[r²SCAN] Hf2Zn3In intermetallic (space group #69): plasma frequency = 3.50 eV, rms Fermi velocity ⟨v_F²⟩^(1/2) = 4.60 ×10⁵ m/s, ρ·λ = 19.2 ×10⁻¹⁶ Ω m², minimum plasma energy ħω_p = 3.37 eV, plasma frequency along the direction where it is highest = 3.73 eV, resistivity scaling figure of merit ρλ for the best axis = 18.6 ×10⁻¹⁶ Ω m²
[r²SCAN] CsZnPdF6 (cesium zinc palladium fluoride) (space group #74): effective mass of electrons = 6.90 m_0
[r²SCAN] V4GeSiN2 (space group #187): magnetic moment = 0.03 μB/atom
[r²SCAN] Sr2Ag4Ga3Al intermetallic (space group #115): bulk modulus B = 62 GPa
[r2SCAN shifted to the HSE06 gap] YCdIO6 (space group #163): static refractive index n(0) = 1.91, electronic contribution to the dielectric constant = 3.66, n at 589 nm = 1.95, optical birefringence (λ → ∞) = 0.079, refractive-index anisotropy at 589 nm = 0.079, Abbe number = 33
[r²SCAN] Y5Ni2Ge (yttrium nickel germanide) (space group #140): electron population outside the atomic regions per formula unit = 0.14
[r2SCAN+SOC] In3AsSe3 (space group #31): energy separation of the spin-split valence bands = 1 meV, conduction-band spin splitting = 0.00 meV, coefficient α of the linear-in-k spin splitting in the conduction band = 0.05 eV Å
[r²SCAN] La5SnSi2 (lanthanum tin silicide) (space group #140): shear elastic modulus = 23.9 GPa, modulus of elasticity = 61.7 GPa, Poisson's ratio (μ) = 0.29, volumetric mass density = 5.93 g/cc, bulk modulus = 46.8 GPa, universal anisotropic index = 0.40